Relaxed structures from a DFT study of amorphous Mo60Si15O25; melt-quenched

They can include metastable forms, forms that only their symmetry keeps from distorting, and reference structures, such as a clean host or a free molecule. Many lattices were held, and may come from another functional. Learned potentials proposed many of the starting structures, and made any amorphous part.

A cell of the glass (84 Mo, 35 O and 21 Si atoms), relaxed in PBEsol with its volume free:
140
Lattice="12.3956 0 0 0 12.3956 0 0 0 12.3956" pbc="T T T"
Mo 5.842 2.7 0.143
O 8.244 7.235 0.165
Mo 6.375 8.006 0.235
Mo 10.027 0.697 0.33
Mo 3.464 7.986 0.312
O 0.294 3.253 0.457
Mo 10.301 10.491 0.471
Mo 3.624 4.64 0.567
Mo 11.145 7.884 0.623
Mo 9.578 5.718 0.673
O 0.365 0.696 0.807
Mo 7.587 0.763 0.942
Mo 7.158 10.463 0.85
Mo 9.006 3.179 1.002
Mo 12.059 5.084 1.121
Mo 0.661 9.453 1.248
Mo 6.853 5.053 1.264
Mo 4.772 11.951 1.374
O 1.79 7.781 1.494
Mo 2.114 0.1 1.569
Si 4.866 6.642 1.729
Mo 1.97 3.314 1.81
Mo 11.794 2.183 1.922
Mo 8.78 8.237 1.89
Mo 4.721 9.333 2.286
O 3.22 10.89 2.285
Mo 2.394 6.072 2.425
Mo 11.836 12.101 2.439
Mo 4.293 1.901 2.619
Mo 8.983 11.14 2.612
O 0.409 6.14 2.764
O 7.65 0.904 2.924
Mo 7.007 2.894 2.913
Mo 4.762 4.467 2.914
Si 10.396 3.994 2.961
Mo 10.986 9.575 2.966
Mo 10.857 6.619 3.097
Mo 8.423 5.425 3.163
Mo 9.622 1.464 3.314
Si 7.022 9.612 3.288
Mo 6.223 11.996 3.316
Mo 6.584 7.099 3.366
O 0.719 9.507 3.381
O 1.291 12.184 3.477
Mo 1.688 1.76 3.804
Mo 0.505 4.453 3.877
O 3.717 8.959 3.894
Mo 3.331 12.035 3.931
O 5.798 1.693 4.142
Mo 3.896 7.086 4.178
Mo 9.033 8.239 4.355
O 11.313 8.121 4.52
O 9.153 12.196 4.516
Si 10.768 11.59 4.565
Mo 11.507 2.474 4.768
Si 0.444 8.801 4.83
O 5.137 11.78 4.921
Mo 2.742 4.554 4.968
Mo 6.104 4.861 5.003
Mo 8.64 3.371 5.141
Mo 4.145 2.409 5.16
O 1.556 7.724 5.25
Mo 10.526 5.233 5.261
Si 8.242 6.101 5.664
Mo 6.355 8.036 5.71
O 2.966 11.252 5.782
O 7.899 9.327 5.936
O 0.139 9.841 6.059
Si 1.728 2.444 6.207
O 5.079 9.571 6.209
O 10.983 11.931 6.186
Mo 9.353 0.985 6.3
O 6.978 3.311 6.285
Si 4.586 6.134 6.403
Si 4.614 11.165 6.38
Mo 2.152 6.457 6.637
O 7.811 12.13 6.696
Mo 6.551 1.297 6.776
Mo 0.232 4.417 6.787
Mo 12.004 1.197 6.929
O 11.377 6.248 6.881
Si 10.427 3.172 6.967
O 10.051 9.289 7.014
Mo 2.307 0.127 7.221
Si 11.562 9.716 7.368
Si 8.462 8.962 7.488
Mo 3.956 1.912 7.637
Mo 5.614 4.032 7.605
Si 2.989 4.233 7.627
Mo 6.899 6.619 7.645
Mo 4.2 8.35 7.622
O 2.53 9.55 7.827
Mo 9.67 5.323 8.044
Mo 8.214 2.693 8.111
O 12.256 8.478 8.257
Si 11.905 6.827 8.422
O 11.573 10.941 8.431
O 7.797 10.155 8.471
Mo 5.035 11.969 8.655
Mo 7.633 12.206 8.679
Mo 1.387 2.564 8.804
Mo 4.391 6.128 8.876
O 4.937 9.92 8.878
Mo 10.718 1.691 9.06
Mo 1.451 5.487 9.136
Mo 2.101 8.01 9.053
Mo 0.43 12.347 9.235
Si 11.753 3.984 9.281
Mo 9.177 7.175 9.412
Mo 2.399 10.866 9.384
Mo 5.942 2.11 9.611
Mo 7.147 4.921 9.558
O 9.918 9.271 9.798
Mo 3.171 0.884 9.867
Si 6.729 7.41 10.115
Mo 10.437 11.562 10.064
Mo 3.759 3.733 10.153
Mo 6.58 10.04 10.214
Mo 4.403 8.483 10.303
Mo 9.492 4.209 10.489
Mo 8.289 1.558 10.601
Mo 11.232 5.983 10.725
O 11.571 0.677 10.829
O 2.198 2.531 10.798
O 5.823 3.857 10.797
Si 2.962 6.234 10.924
Mo 11.589 9.04 10.922
Mo 5.864 0.084 11.276
Si 1.786 9.385 11.278
Si 8.313 11.556 11.338
Mo 1.229 4.287 11.419
Mo 5.283 5.798 11.447
Mo 8.779 8.844 11.449
O 9.828 2.463 11.604
Si 3.097 11.718 11.749
Mo 0.418 11.52 11.791
Mo 0.99 7.065 12.031
O 8.136 4.568 12.062
Si 4.892 10.058 12.162
Mo 3.598 1.82 12.354

A cell of the glass (84 Mo, 35 O and 21 Si atoms), relaxed in PBEsol with its volume free:
140
Lattice="12.3698 0 0 0 12.3698 0 0 0 12.3698" pbc="T T T"
Mo 4.943 7.564 0.015
O 11.358 9.467 0.034
O 9.937 2.845 0.05
Mo 9.852 4.942 0.119
Mo 7.659 8.838 0.083
Mo 1.545 0.241 0.227
Mo 3.216 5.298 0.248
Mo 7.786 11.58 0.244
Mo 0.995 9.706 0.344
O 7.945 1.114 0.626
Si 4.087 2.677 0.977
Mo 11.778 2.769 0.997
O 8.938 10.114 1.021
Mo 5.721 4.5 1.054
Mo 8.182 2.986 1.198
Mo 3.444 9.532 1.189
Si 11.862 5.232 1.702
Mo 4.29 12.204 1.692
Mo 8.057 6.127 1.796
Mo 1.26 7.118 1.804
O 4.855 8.126 1.934
Mo 6.003 9.799 1.991
Si 12.275 0.588 2.124
Mo 10.437 7.161 2.097
O 7.501 8.215 2.052
Mo 1.706 4.418 2.273
O 7.252 11.419 2.323
O 10.772 12.024 2.28
Mo 2.189 1.968 2.536
O 6.123 5.846 2.506
Mo 4.105 6.344 2.515
Mo 1.869 11.481 2.472
O 10.159 2.384 2.616
O 10.108 9.032 2.839
Si 0.56 9.298 2.787
Mo 5.399 2.102 2.883
Mo 9.803 4.419 2.886
O 7.39 2.36 2.963
Mo 9.135 10.994 2.967
Si 3.89 3.918 3.325
O 5.291 0.068 3.534
Mo 12.045 2.977 3.467
Mo 7.078 4.317 3.523
Si 2.718 8.508 3.565
Mo 8.43 8.398 3.824
Mo 4.336 10.518 3.766
Mo 11.722 11.213 4.01
Mo 10.076 0.864 4.057
Mo 12.069 5.586 4.3
Mo 7.156 11.96 4.309
Mo 3.444 0.581 4.398
Mo 2.465 5.948 4.374
Mo 11.231 8.39 4.419
O 6.404 7.893 4.463
Mo 9.297 6.17 4.601
Mo 0.725 0.93 4.726
Mo 1.686 10.566 5.042
Mo 2.098 3.324 5.236
Si 6.764 6.393 5.158
Si 8.901 3.494 5.256
Si 4.541 2.556 5.369
Mo 4.404 7.981 5.414
Mo 6.657 9.795 5.413
Mo 4.761 4.986 5.465
Mo 9.427 10.49 5.496
O 1.023 6.394 5.708
O 10.913 6.743 5.683
O 6.849 0.808 5.928
O 8.433 8.773 5.881
Mo 1.833 8.231 6.049
Mo 8.846 1.067 6.247
Mo 11.205 2.841 6.158
Si 11.905 9.878 6.245
Mo 3.842 10.321 6.522
Mo 11.358 12.318 6.478
Mo 6.705 2.85 6.595
Mo 3.189 0.935 6.786
Mo 7.86 5.188 6.942
Mo 10.356 5.208 6.9
Si 0.808 4.137 7.145
Mo 2.527 5.802 7.092
Mo 6.686 11.564 7.206
O 4.696 12.029 7.429
Si 5.654 8.773 7.514
Mo 5.211 6.199 7.587
Mo 0.917 1.766 7.695
Mo 3.848 3.475 7.72
Si 9.242 11.45 7.849
Mo 1.311 11.656 7.766
Si 9.132 3.085 7.861
Mo 8.11 9.059 7.931
O 12.273 9.476 7.858
O 1.304 7.334 7.975
Mo 3.245 8.265 8.244
O 6.451 1.647 8.392
O 2.793 10.296 8.384
O 9.94 8.321 8.513
Mo 10.68 1.216 8.574
O 11.285 5.969 8.631
Mo 6.734 3.661 8.942
O 3.606 6.304 8.86
Mo 11.545 3.772 9.015
Si 11.217 9.136 9.045
Mo 4.743 10.64 9.044
Si 0.248 6.799 9.103
O 4.219 2.042 9.159
Si 7.15 6.236 9.184
Mo 8.133 0.911 9.253
Mo 1.866 4.164 9.548
Mo 9.359 5.161 9.564
Mo 2.426 1.352 9.7
Mo 7.519 10.679 9.766
Si 12.321 11.743 9.822
Mo 5.486 0.618 9.896
O 11.036 10.512 9.889
O 12.055 8.074 9.968
Mo 6.083 8.468 9.969
O 2.393 8.578 10.133
O 1.175 6.081 10.236
Mo 8.694 8.007 10.265
O 11.304 0.524 10.482
Mo 9.255 2.839 10.538
Mo 4.78 5.689 10.456
Mo 2.663 11.339 10.542
Mo 0.081 2.217 10.624
Mo 4.429 3.262 10.82
O 8.743 11.962 10.859
Si 3.787 9.091 10.974
O 9.974 6.46 11.067
O 0.679 11.158 11.265
Mo 7.207 4.17 11.373
Mo 9.726 10.273 11.547
Si 7.075 6.551 11.677
Si 3.811 0.719 11.81
Mo 2.025 7.288 11.799
Mo 0.516 4.939 11.86
Mo 5.466 10.801 11.92
Mo 6.135 1.504 12.187
Mo 1.993 2.913 12.16
Mo 11.292 7.461 12.306

A cell of the glass (84 Mo, 35 O and 21 Si atoms), relaxed in PBEsol with its volume free:
140
Lattice="12.3198 0 0 0 12.3198 0 0 0 12.3198" pbc="T T T"
O 4.73 11.831 0.042
Mo 4.964 5.854 0.124
Mo 7.022 3.517 0.246
Mo 7.189 8.235 0.173
Si 4.652 8.462 0.225
Si 11.466 3.094 0.28
Mo 6.155 0.883 0.391
Mo 1.86 11.988 0.356
Mo 9.516 5.457 0.452
Mo 8.211 10.966 0.563
O 0.792 2.892 0.829
O 1.075 6.479 0.917
Mo 9.692 8.42 0.949
Mo 2.474 4.961 0.97
Si 3.54 1.568 1.059
O 11.326 4.581 1.052
O 10.656 1.963 1.201
Si 7.091 5.811 1.209
O 8.786 3.731 1.496
O 11.267 9.677 1.572
O 9.504 12.147 1.605
Mo 2.655 7.598 1.654
Mo 5.135 10.544 1.653
Mo 8.648 1.743 1.762
O 10.36 6.747 1.771
O 3.158 10.942 1.824
O 1.245 0.325 2.309
Mo 0.095 5.683 2.364
Mo 5.701 7.722 2.377
Si 6.157 2.484 2.478
Si 1.183 3.393 2.523
Si 4.199 5.681 2.587
O 1.363 8.977 2.606
Mo 7.635 9.614 2.591
Mo 8.491 6.85 2.773
Mo 6.507 12.259 2.824
Mo 3.73 3.224 2.915
Si 12.112 9.351 2.934
Mo 3.313 0.305 3.119
O 11.299 0.642 3.437
Mo 9.251 4.173 3.445
Mo 3.192 9.758 3.451
Mo 6.384 4.809 3.608
Mo 9.524 11.636 3.634
O 10.868 5.377 3.668
Si 0.485 12.195 3.715
O 11.26 8.278 3.846
O 12.005 10.74 3.802
Mo 2.064 5.434 3.96
Si 10.537 1.977 4.115
O 2.036 11.387 4.194
Mo 7.924 1.84 4.262
Mo 9.196 8.76 4.307
Mo 11.977 3.933 4.549
Mo 4.163 7.241 4.6
Mo 5.776 9.46 4.597
Mo 2.075 2.476 4.735
Si 6.801 7.229 4.658
Mo 5.151 1.859 4.844
Si 4.771 11.632 4.78
O 2.565 8.49 4.869
Mo 11.93 6.535 4.995
Mo 7.455 11.388 4.995
Mo 4.165 4.606 5.132
O 0.82 0.801 5.161
Mo 8.771 5.994 5.519
Si 7.187 3.752 5.729
Mo 2.674 0.063 5.997
Si 9.673 10.556 5.956
Mo 9.611 3.325 6.117
O 0.365 8.074 6.091
Mo 9.551 0.701 6.168
Mo 3.466 9.556 6.296
Mo 2.138 7.055 6.351
Mo 1.389 4.694 6.52
Mo 10.529 8.106 6.502
Mo 7.691 8.868 6.476
Si 6.915 0.99 6.579
Mo 12.193 2.16 6.58
Mo 6.186 5.851 6.659
O 1.612 10.664 6.658
O 11.132 10.158 6.848
Mo 3.148 2.831 6.994
O 4.593 4.369 7.104
Mo 11.083 5.34 7.092
Mo 5.618 10.942 7.065
Mo 5.203 8.142 7.358
O 10.99 0.623 7.592
Mo 8.185 11.289 7.815
Mo 0.114 11.555 7.752
Si 4.253 0.775 7.932
Mo 5.874 2.888 7.886
Mo 0.558 9.013 7.869
Mo 8.235 4.644 8.05
Mo 8.795 7.061 8.153
Mo 8.268 1.857 8.471
Si 10.481 3.292 8.473
Mo 3.401 5.396 8.482
Mo 2.612 11.036 8.465
O 5.358 6.306 8.597
Mo 1.763 1.183 8.718
Mo 0.772 3.591 8.747
Si 11.192 7.403 8.784
Mo 2.827 8.243 8.766
Mo 1.04 6.311 9.04
Mo 7.189 9.492 9.119
Mo 10.582 9.899 9.058
Si 4.746 9.992 9.181
Mo 6.243 0.066 9.26
Mo 11.643 1.276 9.399
O 8.386 0.085 9.492
Mo 3.569 2.798 9.679
O 7.744 7.643 9.775
Mo 10.703 5.303 10.046
Mo 5.589 4.833 10.096
Mo 5.189 7.65 10.182
Mo 0.628 11.231 10.288
O 10.759 11.591 10.348
Si 6.127 2.368 10.408
Mo 8.582 3.596 10.452
O 0.444 4.776 10.465
Mo 3.787 0.076 10.582
Mo 0.466 8.553 10.602
Si 2.35 4.658 10.782
Mo 9.66 7.78 10.779
Mo 7.725 5.96 10.93
Mo 2.99 9.795 10.999
Mo 8.228 1.025 11.223
Mo 2.903 7.056 11.187
O 7.684 9.854 11.217
Mo 5.796 10.457 11.346
O 11.854 1.88 11.377
O 10.287 3.855 11.521
Mo 1.708 1.659 11.592
O 11.327 8.14 11.935
Mo 10.874 10.204 11.887
Mo 4.343 3.27 12.039
O 1.806 8.559 12.136
Mo 10.336 0.473 12.161
O 12.314 11.653 12.233
